{"formula": "Ag1 Au3 Sn3", "sg": "Cm, monoclinic", "xc": "r²SCAN", "density of states within about 0.2 eV of the Fermi level [states/eV per atom]": 0.329}
{"formula": "Ca1 O12 Zn7", "sg": "Im-3, cubic", "case": "biaxial ε∥ = +3%, (001) plane", "xc": "r²SCAN", "density [g/cm³]": 5.433, "mean distance to the nearest neighbour [Å]": 1.952, "shortest distance from Zn to its first shell of neighbours [Å]": 1.892, "longest distance from Zn to its first shell of neighbours [Å]": 2.055, "strain normal to the (001) plane [%]": -3.177}
{"formula": "As1 C2 Ga1 Mn4", "sg": "P-6m2, hexagonal", "case": "external pressure of 1.5 GPa", "xc": "SCAN", "volume [Å³/atom]": 11.1}
{"formula": "Be1 Ga1 Ir1 Ti1", "sg": "F-43m, cubic", "xc": "r²SCAN", "formation energy [eV/atom]": -0.57}
{"formula": "Cd1 Pb1 Sn1 Te3", "sg": "Imm2, orthorhombic", "xc": "v2-sregTM", "density of states within about 0.2 eV of the Fermi level [states/eV per atom]": 0.123}
{"formula": "Cd6 Hg1 S2 Te8 Zn3", "sg": "P1, triclinic", "xc": "GGA-PBEsol", "volume [Å³/atom]": 30.1}
{"formula": "MnFeZn4", "sg": "Immm", "case": "+2.25% shear strain between [100] and [001]", "xc": "PBEsol+DMFT", "largest lasting moment of a d shell in the paramagnet [μB]": 3.072, "largest instantaneous moment of a d shell [μB]": 3.281}
{"formula": "Co1 Ni2 Ru1", "sg": "Imm2, orthorhombic", "case": "+1.5% axial strain in the [001] direction", "xc": "PET-OMat-S (machine-learned potential)", "volume [Å³/atom]": 11.7}
{"formula": "Mg2Y3Al", "sg": "P-3m1", "xc": "r²SCAN", "volume [Å³/atom]": 26.0}
{"formula": "S1 Se1 Si1", "sg": "Pbcm, orthorhombic", "case": "ordered Pbcm structure with 33% unlike-atom pairs", "xc": "HSE06+D3", "lattice constant a [Å]": 10.27, "lattice constant b [Å]": 5.752, "lattice constant c [Å]": 5.684, "density [g/cm³]": 2.753, "mean distance to the nearest neighbour [Å]": 2.176, "observed": "S1 Se1 Si1 (phase not stated): density 2.63 g/cm³ (orthorhombic, shock-synthesised)"}
{"formula": "Gd1 Sb2", "sg": "P4/nmm, tetragonal", "xc": "PBEsol+U", "density of states within about 0.4 eV of the Fermi level [states/eV per atom]": 0.593, "largest spin moment on one atom [μB]": 6.925}
{"formula": "Mo1 Se6 Zr3", "sg": "R-3, rhombohedral", "xc": "GGA-PBEsol", "formation energy [eV/atom]": -1.15}
{"formula": "Cd3 S1 Se2", "sg": "P3m1, trigonal", "xc": "Stillinger-Weber (force field)", "volume [Å³/atom]": 26.7}
{"formula": "Si1 Ta1 V1", "sg": "P4/nmm, tetragonal", "xc": "GGA-PBEsol", "remark": "without LO-TO splitting", "highest zone-center phonon [cm-1]": 428}
{"formula": "Au2SbSe", "sg": "R-3m", "xc": "r²SCAN", "formation energy [eV/atom]": -0.02}
{"formula": "Ga2 Ge2 S5", "sg": "P-3m1, trigonal", "case": "biaxial ε∥ = -2.4%, (0001) plane", "xc": "SCAN", "density of states within about 0.2 eV of the Fermi level [states/eV per atom]": 0.125}